[r2SCAN with HSE06 band edges] GeO₄Sr₂ in Pna2₁, vacant O site, Wyckoff site 4a, x = 0.25, y = 0.51, z = 0.36 (remark: further charges may be stable): E(+2/0) - E_VBM = 2.92 eV, E_CBM - E(+2/0) = 2.55 eV
[r2SCAN+rVV10 with HSE06 band edges] BiSe₃Si in R3̄, H at an interstitial site, at the defect's most favorable μ limit: formation energy (EF = Eg/2) = 1.54 eV
[r2SCAN+rVV10] GdYCBr2 in P3m1: magnetisation μ0M = 0.68 T
[DFT (r2SCAN)] cubic SeZn, complex formed by N replacing Se and Al replacing Zn: binding energy Eb (energy cost of separating the pair) for Al_Zn⁺¹ + N_Se⁻¹ ⇌ (Al_Zn–N_Se)⁰ = 0.98 eV
[r2SCAN+rVV10] C₂H₅CuO₄P in P2₁/c: calculated VBM–CBM gap = 1.86 eV
[DFT (r2SCAN)] CsCl-type HfPd, (110) surface, outermost layer HfPd, subsurface HfPd: surface energy averaged over both terminations = 1.50 J m⁻², average of the principal surface stresses (mean of both faces, tension positive) = 3.9 N/m
[DFT (r2SCAN)] OsV in Pm3̄m, (100) surface, outermost layer half a layer of V, subsurface Os: vacuum work function = 3.86 eV
[DFT (r2SCAN)] GaLa₃OS₅ in Pnma, (100) surface, outermost layer S, subsurface Ga: outward displacement of the outermost S atoms relative to the slab centre = -0.30 Å